{"compound": "non-crystalline In2O3", "system": "O atom (bonded to 4 In; 3.92 Å from the defect) at an O vacancy with one H 2.8 Å away (charge -1; as H on metal; the missing O was bonded to 4 In; the metals nearest to the vacant site are In at 1.8 Å, In at 2.1 Å, In at 2.1 Å, In at 2.6 Å and In at 3.7 Å)", "method": "LAK on r2SCAN geometries", "remark": "such values missed their lab check; a learned potential made the glass; it may ionize in a larger cell; metals trap two of the electrons, and in HSE06 such forms are almost never as stable as charge +1", "C_Q(¹⁷O) [MHz]": 0.83}